DFT results

## CNH2(a) → CNH(a) + H(a) on the Al-terminated (100) face of NiAl
harmonic transition-state theory on optB88-vdW//rev-vdW-DF2 results
remark: the same calculation in rev-vdW-DF2 missed its lab check on barriers
log10 of the forward rate constant in s⁻¹ at 200 °C: 5.3
log10 of the forward rate constant in s⁻¹ at 300 °C: 6.7
log10 of the forward rate constant in s⁻¹ at 400 °C: 7.6
log₁₀(k_−1/s⁻¹), reverse step, per site with θ = 1 for each reacting adsorbate, T = 300 °C: -4.0

## H2O* + Cl* → HCl* + OH* on Mo(321) predosed to 7.2 Cl per nm², cell cross-section 1.11 nm^2
harmonic transition-state theory on rev-vdW-DF2 results
remark: this method missed its lab check on clean surfaces' barriers
log10 of the forward rate constant in s⁻¹ at 200 °C, per site at unit coverages: 4.6
log10 of the forward rate constant in s⁻¹ at 300 °C, per site at unit coverages: 6.0
log10 of the forward rate constant in s⁻¹ at 400 °C, per site at unit coverages: 6.9
log₁₀(k_−1/s⁻¹), reverse step, per site with θ = 1 for each reacting adsorbate, T = 300 °C: 10.3